DFT results

## InVHf2 [P4/mmm], tantalum atom occupying a vanadium lattice site, substitution level 1/8
PBEsol results
DOS within ~0.4 eV of EF: 1.087 states/eV per atom

## Al6Ir5 [C2/m]
r²SCAN+SOC results
DOS within ~0.4 eV of EF: 0.243 states/eV per atom

## MnFePtNi5 [Pmmm], Re substituting for Mn, 1 in 4
r²SCAN results
DOS within ~0.4 eV of EF: 0.610 states/eV per atom
spin polarization around the Fermi energy: -31.29 %
total spin magnetic moment of the cell: 39.71 μ_B
largest local magnetic moment (spin contribution): 3.846 μ_B

## Co4RuNb [F-43m]
r²SCAN+rVV10 results
DOS within ~0.4 eV of EF: 0.940 states/eV per atom
spin polarization around the Fermi energy: -48.16 %
largest local magnetic moment (spin contribution): 1.877 μ_B

## Al6Ni2Pt3Co [C2/m], cadmium atom occupying an aluminum lattice site (next to 2 Co, 2 Ni and 4 Pt), substitution level 1/12
AM05 results
remark: not the ground state
DOS within ~0.4 eV of EF: 0.459 states/eV per atom
spin polarization around the Fermi energy: -9.92 %
total spin magnetic moment of the cell: 1.672 μ_B
largest local magnetic moment (spin contribution): 0.758 μ_B

## Sn3TaS4Se4 [P2/m], neutral selenium vacancy (next to 1 Sn and 2 Ta), calculated in a cell of 24 atoms
LDA results
DOS within ~0.4 eV of EF: 0.207 states/eV per atom

## VTi2HfN4 [P4mm], neutral vanadium-on-hafnium antisite defect, calculated in a cell of 32 atoms
r²SCAN results
DOS within ~0.4 eV of EF: 0.447 states/eV per atom
spin polarization around the Fermi energy: 15.78 %
total spin magnetic moment of the cell: 7.814 μ_B
largest local magnetic moment (spin contribution): 1.603 μ_B

## Pd2Si [P31m], arsenic atom occupying a palladium lattice site (4-fold site), substitution level 1/18
HSE06 results
DOS within ~0.4 eV of EF: 0.175 states/eV per atom

## HfZr2PtTe8 [P3m1], neutral Zr vacancy (site 1 of 2), 36-atom cell
optB88-vdW results
DOS within ~0.4 eV of EF: 0.414 states/eV per atom

## Fe3Zr2Ge [P63/mmc]
MS-B86bl results
DOS within ~0.4 eV of EF: 0.530 states/eV per atom
spin polarization around the Fermi energy: -7.82 %
largest local magnetic moment (spin contribution): 1.943 μ_B

## ZrHf3N2 [P-3m1], molybdenum atom occupying a zirconium lattice site, substitution level 1/6
PBEsol results
DOS within ~0.4 eV of EF: 0.656 states/eV per atom

## ZrCu4Zn [F-43m], neutral Cu-on-Zr antisite, 24-atom cell
PBEsol results
DOS within ~0.4 eV of EF: 0.454 states/eV per atom